First-principles data

sixfold-coordinated site on ScF₃(100), reaction Sc(HCOO)2* + F* + HCOOH(g) → Sc(HCOO)3* + HF(g) at a top Sc atom (originally bonded to 6 F), A = 1.62 nm² per surface cell by ωB97M-V//r2SCAN+rVV10 (remark: not checked against measurements; a state may be metastable) => ligand uptake energy (negative = exothermic) 0.10 eV
amorphous SiO₂ presenting 1.4 free OH per nm², reaction Si(acnac)2* + Hacnac(g) → Si(acnac)3* + H* (on O) (acnac = 4-iminopent-2-en-2-olate) at a top Si atom (originally bonded to 4 O), A = 1.45 nm² per surface cell by ωB97M-V//r2SCAN+rVV10 (remark: not checked against measurements; a state is an ion pair, not a neutral adsorbed molecule; a state may be metastable; another Si also takes a fifth neighbour, which the equation doesn't show; crowded by its periodic images; one patch of a glass that a learned potential made; the site is in a strained three-membered ring; the surface is metastable, as it has a lower form) => ligand uptake energy (negative = exothermic) -1.60 eV
(111) facet of CdF₂, reaction Cd* + F* + Sn(acac)2(g) → Cd(acac)* + SnF(acac)(g) at a top Cd atom (originally bonded to 7 F), A = 1.50 nm² per surface cell by ωB97M-V//r2SCAN+rVV10 (remark: not checked against measurements) => ligand uptake energy (negative = exothermic) -0.22 eV
fluorinated anatase TiO2(101), with 10.3 F per nm², reaction Ti(NMe2)* + F* + Ga(NMe2)3(g) → Ti(NMe2)2* + GaF(NMe2)2(g) at a top Ti atom (originally bonded to 4 O and 2 F), 1.16 nm² cell by rev-vdW-DF2//r2SCAN+rVV10 (remark: not checked against measurements; a state may be metastable) => ligand uptake energy (negative = exothermic) 0.45 eV